According to r2SCAN meta-GGA, LaSc3Se6 (P21/m) has a Pugh's ductility index (B/G) of 2.07, a longitudinal speed of sound of 4.64 km/s, a transverse speed of sound of 2.52 km/s, a v$_{m}$ of 2.81 km/s, a Debye temperature θ$_{D}$ of 289 K and a κ$_{min}$ of 0.64 W m⁻¹ K⁻¹.